First-principles data

We ran r2SCAN+rVV10 on H2 bound to hydroxylated monoclinic ZrO2(-111), areal density of bridging OH 4.5/nm² (non-dissociative adsorption, θ = 0.75 nm⁻²) and found that its deformation energy of the surface is 0.01 eV, its distortion energy of the adsorbate, E_dist,ads is 0.00 eV, its interaction energy of the deformed adsorbate and surface is -0.19 eV, its non-local van der Waals contribution to the adsorption energy is -0.06 eV, its adsorption-induced change in zero-point energy is 0.10 eV and its largest harmonic wavenumber of the adsorbed species is 4283 cm^-1.
When monoclinic β-Ga2O3 (C2/m) with 4.17% of the Ga atoms replaced by La (1.6×10²¹ cm⁻³) (uncharged dopants in a regular array, each next to 6 oxygen atoms, r2SCAN lattice as before doping, mirror-only site symmetry, SOC ignored) is calculated with r2SCAN meta-GGA (remark: not checked against measurements), the shift of the valence band maximum on doping, referenced to the host atomic cores is -0.010 eV, the VBM spectral weight is 83 %, the La character at the top of the valence band is 0.6 %, the ΔEC on doping (host-core aligned) is 0.170 eV, the remaining spectral weight at the bottom of the conduction band is 90 % and the lanthanum character of the conduction band edge is 0.5 %.
We ran HSE06 ΔSCF on r2SCAN+rVV10 geometries on a C atom (in C6H14O3V; bonded to 3 H and C; one of 4 alike) of the adsorbed product of the step O-H* + VO(OiPr)3 → O-VO(OiPr)2* + iPrOH on OH-terminated α-cristobalite SiO2(101) bearing 4.9 single Si–OH groups per square nanometer (surface coverage 0.61 nm⁻²) (remark: its lab check passed, but had no case like this; the product may have lower forms) and found that its C 1s core ionization energy (relative to the vacuum level of the surface with no adsorbate, calibrated using one experimental peak) is 290.54 eV.
We ran ωB97M-V//ωB97X-D3(BJ) on the gas-phase dissociation Sr(C5Me5) → Sr + C5Me5 (remark: not checked against measurements) and found that its BDE at 0 K is 2.45 eV.
When substitutional Ni on the Zn site (NiZn) in wurtzite ZnO in P63mc (lowest-energy configuration for each charge state) is calculated with r2SCAN meta-GGA (remark: not checked against measurements), the relaxation volume in charge state +1 with the Fermi level at the valence band maximum is 0.5 Å3, the ΔV_rel (q = +1, EF = EC) is 2.2 Å3, the linear strain dependence of the formation energy under in-plane biaxial tension on (001), defect charge +1, Fermi level pinned at the valence band edge is -15 meV/% and the formation energy strain slope, uniaxial tension ∥ [100], q = +1, EF − E_VBM = 0 is -4 meV/%.
When CH2C adsorbed on Ir(111) with an I precoverage of 3.9 nm⁻² (in-plane cell area 1.03 nm²) is calculated with optB88-vdW//rev-vdW-DF2 (remark: the same calculation in rev-vdW-DF2 missed its lab check on clean surfaces), the formation energy with CH4(g) and H2(g) as reference states is 1.82 eV and the E_ads − E_ads(clean surface), positive if weaker is 0.39 eV.
When the aqueous reaction of H3PO4 with Si(OH)3–NH2 (a molecular model of silicon nitride) to cleave the Si–N linkage (plus 3 explicit H2O, etchant conc. 1 M, proceeding associatively) is calculated with DLPNO-CCSD(T)/CBS//B3LYP-D4 plus ωB97M-V/SMD solvation (remark: this method missed its lab check; ωB97M-V's Si-N barriers are far below those from measured etch rates), the largest free energy barrier at 25 °C measured from the reactants or any preceding minimum is 28.9 kJ mol⁻¹ and the log10 of the pseudo-first-order Eyring rate constant per bond in s⁻¹ at 25 °C and 1 mol/L etchant is 7.7.
We ran HISS on a Si dangling bond (backed by three Si, a model of the Pb1 centre) near the interface of Si4O5N2 layer on Si(001) (1.0 Å into the Si from interface 2, total charge 0, reaction: among the atoms of Si-F + H2O, a step that breaks Si-F and Si-O and forms Si-O and Si-F) (remark: one path at one site in one model; not checked against measurements) and found that its reaction energy ΔEr (EFS − EIS) is 0.96 eV.
We ran transition-state theory on RPBE//r2SCAN+rVV10 on the reaction CH3(g) + H* → CH4(g) (abstraction by a radical) at a surface Si atom on H-covered 4H-SiC(11-20) (1.07 nm² cell) (remark: r2SCAN+rVV10 missed its lab check on barriers) and found that its log₁₀ of the rate of crossing the barrier from the gas, per free site, in s⁻¹, at p = 1 Torr and T = 1100 °C is 3.2, its log₁₀ of the rate of crossing the barrier from the gas, per free site, in s⁻¹, at p = 1 Torr and T = 1350 °C is 3.4 and its log₁₀ of the rate of crossing the barrier from the gas, per free site, in s⁻¹, at p = 1 Torr and T = 1600 °C is 3.6.
When (H2)_i in a-InGaZnO4 is calculated with DD-PBE0 (remark: a learned potential made the glass; not checked against measurements), the σ of the lowest single-step Ea over void-adjacent sites (H2 → M–H + O–H, q = 0) is 0.15 eV and the standard deviation of the lowest single-hop H2 migration barrier over void-adjacent sites in charge state 0 is 0.54 eV.
We ran r2SCAN meta-GGA on the Mn_Si substitutional defect at the coincidence-site-lattice interface of Si-terminated CoSi2(111) with β-phase Si3N4(0001) (areal solute density 1/0.49 nm⁻², commensurate 4:1 surface cells, θ = 0°, ε(Si3N4) = -1.2%, -1.2%) (remark: not checked against measurements; an idealized interface, with no sites tried inside the Si3N4) and found that its segregation energy at the most stable site, relative to a substitutional site in bulk CoSi2 (negative = favorable segregation) is -0.20 eV.
We ran r2SCAN + harmonic transition-state theory on interstitial F (F_i) diffusion in Al in Fm-3m (at 1 bar F2, assuming a dilute solution and no compound formation) (remark: not checked against measurements; beyond the dilute limit, so only a formal value) and found that its base-10 logarithm of the permeability in atoms per meter per second at 100 °C is 39.4, its base-10 logarithm of the permeability in atoms per meter per second at 400 °C is 30.1 and its base-10 logarithm of the permeability in atoms per meter per second at 800 °C is 25.8.
When the Mo-decorated (10-13)[1-210] symmetric tilt grain boundary in hcp Ru (areal solute density 1.5 atoms/nm²) is calculated with DFT (PBEsol) (remark: the same calculation in r2SCAN missed its lab check), the segregation energy at the most favorable segregation site, referenced to the lowest-energy bulk Ru site (negative means segregation is favorable) is -0.28 eV.
We ran transition-state theory with Eckart tunneling on PW6B95-D3(BJ)//ωB97X-D3(BJ) on the formation of NiH(CH3O)(CO)3 from Ni(CO)3 and CH3OH by gas-phase oxidative addition (remark: the same calculation in ωB97M-V missed its lab check on rates; a far lower saddle may exist; may be far slower at low pressure) and found that its log10 k_HPL at 100 °C (k in cm³/molecule/s) is -39.2, its log10 k_HPL at 200 °C (k in cm³/molecule/s) is -33.8, its log10 k_HPL at 300 °C (k in cm³/molecule/s) is -30.2 and its log10 k_HPL at 400 °C (k in cm³/molecule/s) is -27.7.
When an O atom (bonded to 1 In, 1 Ga and 1 Zn; 3.53 Å from the defect) at an O vacancy (charge +2; the missing O was bonded to 2 In and 1 Ga; nearest metals In at 2.3 Å, In at 2.3 Å, Ga at 2.4 Å, Zn at 2.6 Å and Zn at 3.4 Å) in a-In–Ga–Zn–O with cation ratio In:Ga:Zn = 4:2:3 is calculated with r2SCAN meta-GGA (remark: such values missed their lab check; a learned potential made the glass), the oxygen-17 quadrupolar coupling C_Q is 6.31 MHz and the EFG tensor asymmetry is 0.23.
When bcc Mo bicrystal containing interstitial F at an asymmetric Σ75 boundary, (3 -4 0)∥(2 -11 10), misoriented by 52.2° (129 sites prescreened with a machine-learned potential, this one at rank 3 from the most stable, 0.67 solute atoms per square nanometre) is calculated with RPBE (remark: not checked against measurements), the ΔE_seg (reference: solute at its most stable site in bulk Mo, negative = favourable) is -2.57 eV.
We ran transition-state theory on r2SCAN+rVV10 on the reaction PH3(g) → PH2* + H* (dissociative adsorption) at the two atoms of one dimer (bare Si and bare Si) on hydrogen-passivated (2×1) reconstruction of the silicon (001) surface, outside the reaction site (A = 2.36 nm² per surface cell) (remark: this method missed its lab check on barriers) and found that its log₁₀ of the rate of crossing the barrier from the gas, per free site, in s⁻¹, at p = 1 Torr and T = 800 °C is 4.6, its log₁₀ of the rate of crossing the barrier from the gas, per free site, in s⁻¹, at p = 1 Torr and T = 1000 °C is 4.3, its log10 k (s⁻¹) for barrier crossing from the adsorbed state, 400 °C is 8.7, its log10 k (s⁻¹) for barrier crossing from the adsorbed state, 600 °C is 9.6, its log10 k (s⁻¹) for barrier crossing from the adsorbed state, 800 °C is 10.1 and its log10 k (s⁻¹) for barrier crossing from the adsorbed state, 1000 °C is 10.5.
We ran r2SCAN+rVV10 on a substrate-free ultrathin film of anatase-type TiO2 (parent space group I41/amd, (101) orientation, 4 cation layers) ((2×1) cell, 1 NH3(ads)/39 Å² on each side) (remark: not checked against measurements; sensitive to the arrangement of H) and found that its absolute electrostatic potential energy difference between the vacuum regions on either side of the slab is 0.03 eV and its change in ionization potential relative to the bare film (from the bulk VBM, averaged over both surfaces) is -1.97 eV.
When the conversion of singlet octahedral [MgCl(H2O)5]⁺ to singlet trigonal bipyramidal [MgCl(H2O)4]⁺ in aqueous solution (water gained or lost referenced to the liquid) is calculated with r2SCAN-D4/SMD//B3LYP-D4 with no outer waters (remark: not checked against measurements), the standard free energy change ΔG° at 25 °C is 15.0 kJ mol⁻¹.
We ran HSE06 ΔSCF on r2SCAN+rVV10 geometries on a C atom (in CH5InN; bonded to 3 H and In) of the adsorbed product of the step N-InMe2* + NH3 → N-InMe(NH2)* + CH4 (earlier: InMe3 binds at N-H and loses Me as CH4) on β-Si3N4(0001) with 6.0 NH2 and 6.0 NH per nm² (coverage 0.67 per nm²) (remark: its lab check passed, but had no case like this; the product may have lower forms) and found that its C 1s core ionization energy (relative to the vacuum level of the surface with no adsorbate, calibrated using one experimental peak) is 287.78 eV.
We ran DD-r2SCAN on a vacancy of N next to a vacancy of Si in Si2N2O in Cmc21 (in its lowest form at each charge) (remark: the supercell may bias an open shell's anisotropy; not checked against measurements) and found that its lowest principal value of the defect elastic dipole, q = +1, Fermi energy at the valence-band maximum (expansion positive) is -45.4 eV, its intermediate principal value of the elastic dipole tensor (positive = expansive) for charge state +1, Fermi level at the VBM is -6.8 eV and its P1 in the +1 charge state for EF = Ev (elastic dipole principal values ordered P1 ≥ P2 ≥ P3, positive for dilatation of the crystal) is 3.8 eV.
We ran RPBE on r2SCAN+rVV10 geometries on a short-circuited capacitor of tetragonal P4mm PbTiO3(001) with Rh-terminated RhAl(001) electrodes (16 cation planes thick, ending in TiO2 below and PbO above, CsCl-type RhAl strained to fit the film, abrupt single-domain model) (remark: not checked against measurements; the electrode is strained by up to 7.8%; carriers spilled into the film in r2SCAN+rVV10, so barriers and fields reflect a pinned band edge, not the interface; such voltages were far off in lab checks, mostly with the wrong sign) and found that its built-in bias from the top-minus-bottom electron barrier difference at zero electric displacement is 0.46 V.
We ran ωB97X-D3(BJ) on gaseous WI (name: tungsten monoiodide) and found that its R_W–I is 2.586 angstrom.
When Cu segregated at the Σ5 (210)[001] symmetric tilt grain boundary in fcc Rh (one solute per 0.81 nm² of boundary area) is calculated with RPBE (remark: the same calculation in r2SCAN missed its lab check), the segregation energy at the most stable site, relative to a substitutional site in bulk Rh (negative = favorable segregation) is -0.20 eV.
We ran optB88-vdW//r2SCAN+rVV10 on an inhibitor layer of pivalic acid (bound by tBuCOOH + OH* → C5H9O2* + H2O) on amorphous Al2O3 with 7.2 OH per nm² (1.11 nm² cell) (remark: r2SCAN+rVV10 missed its lab check on layers' densities and losses; one patch of a glass that a learned potential made; the slab has a lower form) and found that its differential reaction energy per molecule between coverages of 0 and 0.9 nm⁻² is -1.00 eV, its differential reaction energy per molecule between coverages of 0.9 and 1.8 nm⁻² is -0.81 eV, its differential reaction energy per molecule between coverages of 1.8 and 2.7 nm⁻² is -0.57 eV, its differential reaction energy per molecule between coverages of 2.7 and 3.6 nm⁻² is -0.32 eV and its differential reaction energy per molecule between coverages of 3.6 and 4.5 nm⁻² is 2.11 eV.
When the gas-phase reaction TiCl(NMe2)3 → TiCl(NMe2)2 + NMe2 is calculated with PBE0-D3(BJ) (remark: not checked against measurements), the BDE_298 is 315.6 kJ mol⁻¹ and the ΔS of reaction at T = 298 K and p = 1 bar is 208 J/(mol K).
When Ti-substituted Pca2₁ Hf0.5Zr0.5O2, 6.25% of cation sites (εxx = εyy = -2% referred to the polar phase's (111) plane, this phase's own lowest-energy orientation, one SQS realization, Hf15Zr15Ti2O64) is calculated with DFT-LDA (remark: not checked against measurements), the relative energy with respect to the ferroelectric Pca2_1 film is -0.4 meV per formula unit.
When the reaction Ru(EtCp)* + H* → Ru* + EtCpH* on Al-terminated RuAl(100) (EtCpH: 1-ethylcyclopentadiene) is calculated with r2SCAN+rVV10//rev-vdW-DF2 (remark: this method puts whole depositions too far uphill), the surface reaction energy ΔE, each adsorbate in its own cell is 1.83 eV.
We ran LAK on r2SCAN geometries on an In atom (neighbours O at 2.07, 2.08, 2.14, 2.27 and 2.29 Å; nearest metal Ga at 3.00 Å; 5.42 Å from the defect) at an O vacancy (charge +1; the missing O was bonded to 2 In, 1 Ga and 1 Zn; nearest metals Ga at 1.8 Å, Zn at 1.9 Å, In at 2.7 Å, In at 2.8 Å and Zn at 3.3 Å) in a-In–Ga–Zn–O with cation ratio In:Ga:Zn = 2:1:2 (remark: not checked against measurements; a learned potential made the glass; the isotropic part lacks core polarization; this form is never the stable one in HSE06) and found that its a_iso(¹¹⁵In) is 28.4 MHz, its smallest-magnitude eigenvalue of the In-115 hyperfine matrix is 27.7 MHz, its principal value of A(¹¹⁵In) with the second-largest magnitude is 28.2 MHz and its ¹¹⁵In hyperfine coupling tensor principal component (largest in magnitude) is 29.2 MHz.
We ran ωB97M-V//PBE0-D3(BJ) on the gas-phase reaction Co(acac)(C2H4)2 → Co(acac)(C2H4) + C2H4 (acac: acetylacetonato) (remark: this method missed its lab check; a ground state's spin is unsure) and found that its BDE_298 is 49.6 kJ mol⁻¹, its ΔrG (298 K, 1 bar) is 0.0 kJ mol⁻¹, its ΔrG (500 K, 1 bar) is -34 kJ mol⁻¹ and its ΔrG (700 K, 1 bar) is -67 kJ mol⁻¹.
We ran optB86b-vdW on a 0°-twist heterobilayer with HfS2 above GaS shifted laterally from AbbA BcA to AbbA CaB stacking (site letters run upward, cations lowercase and anions uppercase, layers constrained to equal in-plane lattice constants) (remark: not checked against measurements; sensitive to the choice of valence shells) and found that its interlayer binding energy (in AbbA BcA stacking) is 20.51 meV/Å², its sliding barrier (out of AbbA BcA stacking) is 18.71 meV per unit cell, its sliding barrier per area (out of AbbA BcA stacking) is 1.665 meV/Å², its sliding barrier (out of AbbA CaB stacking) is 7.37 meV per unit cell and its peak interlayer shear stress (out of AbbA BcA stacking) is 352 MPa.
When the gas-phase reaction CH2ICHO → CH2CO + HI is calculated with PBE0-D3(BJ) (remark: not checked against measurements), the heat of reaction, ΔH, at 298 K is 60.4 kJ mol⁻¹ and the molar reaction entropy at 298 K, 1 bar is 131 J/(mol K).